Compound, Space group, System, Functional, Interatomic separation r(As-Zn) for the 4 Zn atoms closest to As [Å], Radial force constant k_r between As and each of its 4 nearest Zn neighbours [eV/Å²]
ZnTe, F-43m, "As on Te's site, charge -1", DFT-HSE06, 2.41, 5.8